First-principles data

HSE06 hybrid DFT gives Na$_3$PBr$_6$ (space group Fm$\bar{3}$m, No. 225) (at p = 1 GPa) a calculated band gap of 2.81 eV. GGA-PBEsol gives ReNiAs (space group F$\bar{4}$3m, No. 216) (lattice parameters set to ReNiSb values) (remark: doubtful: differences from other cells or methods may come from unequal k-meshes, smearings or other settings; without LO-TO splitting) an ω$_{max}$(Γ) of 181 cm-1.